ScInAl2N4 (space group P3m1), (11-20) surface, 5.0 Å film; B3LYP; calculated direct band gap 2.640 eV
Mg₃Al₄ (space group C2/m, no. 12); WC; mean density of states in a window of roughly ±0.4 eV centred on E_F 0.391 states/eV per atom
marcasite-type ruthenium diarsenide, (100) slab, t_film = 8.1 Å; GGA-PBE; E_surf 1.92 J m-2
ordered Sb₂Se₁.₅Te₁.₅ (space group Pm, no. 6), Ge(Sb) (site 5 of 8), 1-in-16 replacement; PBE+D3(BJ); cell parameter a 11.48 Å; cell length b 4.081 Å; unit-cell parameter c 12.37 Å; avg. dopant–NN distance (6 neighbors) 2.921 Å; per-atom volume change ΔV/V_0 -1.032 %
Li₄GeS₂O₂ (space group Cmcm, no. 63); rSCAN; calculated electronic band gap 2.28 eV
Sn2S3Se (space group P3m1), Sb substituting for Se, 1 in 4; PBE+D3(BJ); substitution energy E_sub 1.50 eV
hexagonal-diamond germanium, (112̄0) slab, d_slab = 10.0 Å, hydrogen termination; LDA; calculated direct band gap 1.170 eV
ordered In₀.₈Ga₀.₂Sb (space group R3m, no. 160), neutral Gaᵢ, supercell size: 30 atoms; GGA-PBEsol (remark: doubtful); mean density of states in a window of roughly ±0.4 eV centred on E_F 0.136 states/eV per atom